| formula | space group | case | theory | remark | result |
|---|---|---|---|---|---|
| Ru5CoNi | R3m, #160 | - | PBEsol | - | mass per unit volume 11.64 g/cm³; average nearest-neighbour interatomic distance 2.564 Å; unit cell dimension a 2.635 Å; lattice parameter c 44.31 Å; ⟨d_NN⟩ (Ru site, 12-fold coordination) 2.636 Å |
| La2Cu2PbSn | P-6m2, #187 | (0001) biaxial strain, ε = +1.6% | PET-OMAD-S (machine-learned potential) | doubtful: it relaxed to a cell whose proportions differ from the given one's by over 8% | V/N 24 Å³ per atom |